Calculated properties

CsK2InCl6 (R3, #146) by r2SCAN+rVV10 -> VB1–VB2 splitting 0.01 eV
KRhGeO4 (Imma, #74) by r²SCAN -> VB1–VB2 splitting 0.02 eV
LiCaRhH6 (F-43m, #216) by r²SCAN -> VB1–VB2 splitting 0.00 eV
BaGeV2O8 (P-3, #147) by r²SCAN -> VB1–VB2 splitting 0.00 eV
tantalum(V) bromide (TaBr5) (C2/m, #12) by r2SCAN+rVV10 -> VB1–VB2 splitting 0.01 eV
Ba6N3HBr2 (P-3m1) by r2SCAN+rVV10 -> VB1–VB2 splitting 0.00 eV
ordered Cs0.6Na0.4Br (Immm, #71) by r2SCAN+rVV10 -> VB1–VB2 splitting 0.01 eV
BiAl2Se4 (P4/nnc) by r2SCAN+rVV10 -> VB1–VB2 splitting 0.00 eV